{"formula": "KTlSe₂(1 0 1)", "sg": "I4/mcm, #140", "case": "13.2 Å slab", "xc": "TASK", "CBM depth below vacuum [eV]": 3.24}